{"formula": "H interstitial near the interface of a-SiO2 and the (-201) face of β-phase Ga2O3", "case": "0.1 Å into the β-Ga2O3 from interface 2, bonded to 1 O at charge +1, bonded to 1 Ga at charge -1", "xc": "HISS", "remark": "one site in one model; shallow levels aren't counted; its depth differs with its charge", "stable charge state at EF = VBM of β-Ga2O3 [e]": 1, "most stable charge state q with Fermi level at the conduction-band minimum of β-Ga2O3 [e]": -1}
{"formula": "O vacancy with 2 N in place of 2 O beside it near the interface of amorphous Al2O3 on β-Ga2O3(-201)", "case": "distance from interface 1 into the amorphous Al2O3: 1.1 Å", "xc": "TASK", "remark": "one site in one model; shallow levels aren't counted; involves a charge at which two N have bonded as N2 or its anion; the defect moves or rebonds away from this site; includes a wider rearrangement of the stack", "stable charge state at EF = VBM of β-Ga2O3 [e]": 2, "most stable charge state q with Fermi level at the conduction-band minimum of β-Ga2O3 [e]": 0.00}